Computed values

DFT-r2SCAN gives NiInTiSe3 in P21/m a d(log moment)/d(log volume) of 5.86 and a bulk modulus of 34.1 GPa.
DFT-r2SCAN predicts that Na2Ca3NpS6 in C2/m, monoclinic has a shortest Np–S bond length of 2.71 Å, a shortest Ca–S bond length of 2.79 Å and a shortest Na–S bond length of 2.87 Å.
DFT-HSE06 gives TlAg2RuCl6 in R-3 a largest magnitude of the magnetisation integrated over one Ru-centred atomic sphere of 0.77 μ_B.
DFT-r2SCAN gives SrCa2Zn in P4mm, tetragonal a reflectance dip wavelength of 460 nm and a reflectance R(λ_dip) of 43 %.
DFT-r2SCAN predicts that Y2PtCu in Pmc2_1, orthorhombic has an energy width ΔE of the hyperbolic window of 0.00 eV and an avg. Im ε_inter for λ from 800 to 2500 nm of 42.
DFT-r2SCAN predicts that Zr5Ni4Al in P4/m, tetragonal has a principal component of the electric field gradient at the nickel site of -3.79 ×10²¹ V/m², a Ni quadrupolar asymmetry parameter ηQ of 0.99, an absolute value of eQV_zz/h at the nickel nucleus of 14.9 MHz, a highest pure quadrupole resonance frequency of nickel of 8.56 MHz, a principal component of the electric field gradient at the aluminum site of 0.73 ×10²¹ V/m² and an Al quadrupolar asymmetry parameter ηQ of 0.00.
DFT-r2SCAN predicts that BaPd2PtAs2 in I4/mmm, tetragonal has a ΔHf of -0.7 eV/atom.
DFT-r2SCAN gives La5Mg3 in P4/mmm, tetragonal an electron occupation of the 5d subshell per lanthanum atom of 2.6, a band center ε_5d − EF of occupied La states of -0.97 eV, an electron occupation of the 4f subshell per lanthanum atom of 0.1 and a band center ε_4f − EF of occupied La states of -0.58 eV.
r2SCAN+U predicts that CrGeNbO6 in P4_2nm, tetragonal has a principal component of the electric field gradient at the chromium site of 0.61 ×10²¹ V/m², a Cr quadrupolar asymmetry parameter ηQ of 0.58, an absolute value of eQV_zz/h at the chromium nucleus of 2.20 MHz, a highest pure quadrupole resonance frequency of chromium of 1.16 MHz, a principal component of the electric field gradient at the germanium site of 2.88 ×10²¹ V/m² and a Ge quadrupolar asymmetry parameter ηQ of 0.74.
DFT-r2SCAN predicts that Cr3Zn2N in P4132 has a C11 of 252 GPa, a C12 of 70.3 GPa and a C44 of 97.0 GPa.
DFT-r2SCAN gives Sc4Pd2AuZn in R-3m, rhombohedral a 450 nm reflectance of 25 %, a 550 nm reflectance of 35 %, a 633 nm reflectance of 51 % and a 650 nm reflectance of 53 %.
DFT-HSE06 gives EuCmZrVO6 in Cm, monoclinic a largest magnitude of the magnetisation integrated over one Eu-centred atomic sphere of 6.70 μ_B, a largest absolute local magnetic moment on Cm (within atomic spheres) of 6.40 μ_B and a largest magnitude of the magnetisation integrated over one V-centred atomic sphere of 1.55 μ_B.
DFT-r2SCAN gives MgHfPd in P4/nmm, tetragonal a mean Mg Bader volume of 7.3 Å3, a mean Hf Bader volume of 17.0 Å3 and a mean Pd Bader volume of 30.5 Å3.
DFT-r2SCAN predicts that Sr2Pt2GaAl in Ibam, orthorhombic has a Fermi-level density of states of 0.60 per eV per atom.
DFT-r2SCAN gives Sr2EuCu2NbO8 in I4/mcm, tetragonal a hydrostatic pressure coefficient of the energy gap of -1.4 meV/GPa, a theoretical band gap volume deformation potential of 0.19 eV, a theoretical logarithmic volume derivative of the minimum direct bandgap of 0.17 eV, a d(log moment)/d(log volume) of 0.15 and a bulk modulus of 139 GPa.
r2SCAN+rVV10 predicts that Ca2PdBi2 in C2/m, monoclinic has a lightness (L*) of 67, an a* value of 2, a CIELAB yellow-blue coordinate b* of -1 and a C* (CIELAB color) of 2.